Calculated properties

Formula; Space group; Case; Theory; Result
Ca2SnSe4; Cmmm; -; r2SCAN+rVV10; computed bandgap energy 0.70 eV
tetragonal ZrOS; P4/nmm; -; DFT-r2SCAN; ε∞ (r2SCAN) 9.22
Ca3LaPd4; Im-3m; -; DFT-r2SCAN; "theoretical density 6.38 g/cc; signed distance to the hull of all other phases (positive above) 16 meV atom⁻¹; E_coh per atom 4.04 eV/atom; electronic density of states at the Fermi level N(EF) 0.30 per eV per atom"
ordered Ge0.5Si0.5O2; Cmcm, orthorhombic; temperature: 300; Boltzmann equation in PET-MAD (on a structure that the potential relaxed and DFT didn't); "directionally averaged lattice contribution to the thermal conductivity at room temperature (MLFF + BTE) 15.60 W m⁻¹ K⁻¹; largest eigenvalue of the κl tensor at room temperature (MLIP + BTE) 17.60 W m⁻¹ K⁻¹; lowest directional lattice thermal conductivity at room temperature from the Boltzmann transport equation with a machine-learning interatomic potential 12 W m⁻¹ K⁻¹; lattice thermal conductivity anisotropy ratio κ_max/κ_min at room temperature (BTE, machine-learned potential) 1.47; direction-averaged LTC in the isotopically pure limit at room temperature (MLP-based phonon BTE) 16.10 W m⁻¹ K⁻¹; mean relative phonon linewidth at room temperature (BTE, machine-learning potential) 1.7 %"
B2 RuTi; -; -; DFT-r2SCAN; "imaginary part of the interband dielectric function averaged over 800–2500 nm 15.4; ⟨σ_abs⟩/V over the 700–1350 nm band for a small sphere in H₂O 2.7 μm² per μm³; ⟨σ_abs⟩/V over the 400–700 nm band for a small sphere in H₂O 6.3 μm² per μm³"
H2Na3; Pm-3m, cubic; -; DFT-r2SCAN; magnetic moment per atom 0.20 μ_B/atom
potassium perrhenate; I41/a, tetragonal; temperature: 300; DFT-r2SCAN; "largest principal value of the r2SCAN BTE lattice thermal conductivity tensor at room temperature 0.99 W m⁻¹ K⁻¹; r2SCAN BTE phonon thermal conductivity κph in the direction of poorest heat conduction at room temperature 0.95 W m⁻¹ K⁻¹; max/min LTC anisotropy at room temperature (DFT-r2SCAN + BTE) 1.05; direction-averaged phonon thermal conductivity of the isotopically pure crystal at room temperature from the Boltzmann transport equation with r2SCAN 0.96 W m⁻¹ K⁻¹; wave-like tunneling fraction of the lattice thermal conductivity at room temperature from the Boltzmann transport equation with r2SCAN 21 %; four-phonon scattering fraction for heat-carrying modes at room temperature from the Boltzmann transport equation with r2SCAN 19 %"
Cs2O4Os; P21/c, monoclinic; -; DFT-r2SCAN; magnetic moment per atom 0.00 μ_B/atom